Calculated properties

monoclinic O2Zr (space group P21/c), Sc_Zr–H_i pair, charge -1, spin 1/2, about C1 symmetry, nucleus: Zr with 7 O at 2.13 to 2.26 Å, with the most spin
functional: DD-PBE0 on HSE06 geometries
remark: hardly checked against measurements for such a metal; this charge is never the stable one; much of the isotropic part may be the PAW potential's error; the isotropic part is numerically unsure by about 3 MHz; the orbital term is left out, and may be large; the isotropic part lacks core polarization
a_iso(⁹¹Zr): 73.2 MHz

m-HfO2, F_O–Zr_Hf pair, charge 0, spin 1/2, on the O site with 3 Hf at a mean 2.08 Å, about C1 symmetry, nucleus: Zr with 6 O at 2.13 to 2.27 Å and 1 F at 2.22 Å, part of the defect and with the most spin
functional: DD-PBE0 on HSE06 geometries
remark: hardly checked against measurements for such a metal; much of the isotropic part may be the PAW potential's error; the isotropic part is numerically unsure by about 3 MHz; the orbital term is left out, and may be large; the isotropic part lacks core polarization
a_iso(⁹¹Zr): 118 MHz